First-principles data

With PBEsol, we obtain for Mg2NiO3 (P-3m1, trigonal) a ΔEf of -2.09 eV per atom.